Simulation summary

reaction of adsorbed MoBr$_{4}$ with adsorbed H to give adsorbed MoBr$_{3}$ and HBr on the Si-terminated hexagonal MoSi$_{2}$(10$\bar{1}$1) surface | harmonic transition-state theory on r2SCAN+rVV10//rev-vdW-DF2 (remark: the same calculation in rev-vdW-DF2 missed its lab check on barriers; the surface itself rearranges; only an estimate, as no saddle converged; further bonds break past the saddle) | lg(k$_{f}$/s⁻¹) at 200 °C, site-normalised, unit coverages: -5.1 | lg(k$_{f}$/s⁻¹) at 300 °C, site-normalised, unit coverages: -1.7 | lg(k$_{f}$/s⁻¹) at 400 °C, site-normalised, unit coverages: 0.7 | log10 of the backward rate constant in site⁻¹ s⁻¹ at 300 °C and unit coverages: 7.8
BH$_{3}$/c-TaN(100), clean surface, distorted, coverage 0.65 × 10¹⁴ cm⁻², molecular state | r2SCAN+rVV10 (remark: the thin slab distorts; the surface is metastable, as it has a lower form) | adsorption-induced deformation energy of the surface: 0.30 eV | adsorbate strain energy (distortion/interaction analysis): 1.60 eV | interaction energy between the distorted adsorbate and distorted surface: -4.72 eV | E$_{c}$^nl contribution to E$_{ads}$: -0.16 eV | zero-point energy change upon adsorption (ΔZPE): 0.14 eV | highest harmonic vibrational frequency of the adsorbate: 2536 cm-1
C in Fd-3m, Ca on C's site, charge +2, 2 unpaired electrons | r2SCAN + T-matrix (remark: not checked against measurements; leaves out scattering by the defect's spin or reorientation; rough, as its spin state depends on the k-points) | first (lowest) phonon-scattering resonance frequency, from phase shifts, whether sharp or broad: 4.5 THz
monoclinic zirconium oxide, Nb dopant on a Zr site complexed with a Mg dopant on a Zr site, most stable configuration of each charge state | DD-r2SCAN (remark: not checked against measurements) | defect relaxation volume in charge state -2 at E$_{F}$ = E$_{VBM}$: 0.5 Å^3 | relaxation volume in charge state -2 with the Fermi level at the conduction band minimum: -0.1 Å^3
wurtzite gallium mononitride, P dopant on a N site complexed with a Fe dopant on a Ga site, charge +1, spin 2, about C3v symmetry, nucleus: Ga with 4 N at 1.94 to 1.96 Å, 3.24 Å from the atom with the most spin, mean of 6 alike | HSE (remark: may be spin-contaminated; the isotropic part lacks core polarization) | gallium-69 hyperfine parameter along the principal axis of weakest coupling: 8.35 MHz | gallium-69 hyperfine parameter along the principal axis of second-strongest coupling: 9.12 MHz | largest-magnitude principal value of the ⁶⁹Ga hyperfine tensor: 13.2 MHz
hydroxylated α-Al$_{2}$O$_{3}$(0001) surface with 15.3 bridging OH groups per nm², band of the antisymmetric C-H stretch of CH3 bonded to N (the lower in wavenumber of 2 such; 2 modes per cell) at the reacting site before the step O-H* + O-SiMe2(NMe2)* → (O)2SiMe2* + HNMe2 (earlier: SiMe2(NMe2)2 binds at O-H and loses NMe2 as HNMe2), lateral cell size 1.4 nm² | rev-vdW-DF2 (remark: not checked against measurements) | IR intensity per cell from the dynamic dipole normal to the surface: 9.9 km/mol
Hf$_{0.5}$Zr$_{0.5}$O$_{2}$ in space group Pca2₁ (No. 29), (101) film, +1% biaxial strain, Hf$_{16}$Zr$_{16}$O$_{64}$ SQS cell, homogeneous polarization switching with polar and spacer layers interchanged | GGA-PBEsol (remark: the same calculation in r2SCAN+rVV10 missed its lab check; another path to the same state is lower; real films switch at far lower fields) | E$_{c}$ (intrinsic, max. path slope, forward): 16.4 MV/cm | theoretical intrinsic coercivity from the steepest slope of the polarization-reversal path, backward: 15.9 MV/cm
one Si atom on unsupported pristine monolayer WSe$_{2}$ in the 1H phase | r2SCAN+rVV10 (remark: r2SCAN+rVV10 missed the one such barrier measured; bonds of the sheet break open; new bonds form within the sheet) | E$_{TS}$ for permeation (relative to the free atom): 0.28 eV